NiSi(101)/Si(111) interface with Co substituted for Ni, 0.97×10¹⁴ per cm²; r²SCAN (remark: an idealized interface; this method failed its lab check); energy of segregation to the interface from within NiSi: -0.18 eV; Δφ$_{Bn}$, doped minus clean interface: 0.02 eV
CuZn(110) on WB(112) (α-MoB structure); r2SCAN+rVV10; work of separation W$_{sep}$: 3.16 J/m^2; work of adhesion W$_{ad}$ (at most 2γ_metal): 3.16 J/m^2; angle of contact: 17 degrees; interface distance d$_{int}$: 1.86 Å
crystalline Pd3Al on amorphous ZrO2 with 7 O/nm² between them; r²SCAN (remark: a learned potential made the glass; this method failed its lab check); effective metal work function: 5.442 eV
TaGe$_2$(0001)/MgB$_9$N(0001); r2SCAN+rVV10; closest atomic contact across the interface: 2.20 Å; interface dipole potential step ΔV: 0.23 eV